Computed values

At the PBEsol level, a Cu atom occupying a Zn lattice site (CuZn) in monoclinic Cd3ZnS3Se [Cm] (1 in 4) shows a substitution energy of 1.69 eV.
According to r2SCAN, a Si atom occupying a Ga lattice site (SiGa) (site 2 of 7) in monoclinic InGa7P5As3 [Pm] (1 in 28) (remark: doubtful) has a substitution energy of 1.56 eV.
According to r2SCAN, a Pb atom occupying a Na lattice site (PbNa) in tetragonal NaBGeO4 [I-4] (1 in 8) has a substitution energy of 5.34 eV.
At the HSE06 level, In substituting for V (site 2 of 2) in WV2IrO8 [Imm2] (1 in 6) shows a substitution energy of 3.79 eV.